DFT results

At the r²SCAN+rVV10 level, a surface Si atom (bonded to 4 Si, and to Ti of the adsorbate; 1.6 Å below the adsorbate-free surface's top heavy atom) beside reacted TiI4 (split into I3Ti (on Si) and I (on Si)) on bare Si(100) slab with p(2×2) dimer buckling (coverage 0.85 per nm²) (remark: other products may be lower) shows a shortest bond length Si-Si of 2.33 Å, a longest bond length Si-Si of 2.37 Å and a bond length Si-Ti (to the adsorbate) of 2.98 Å.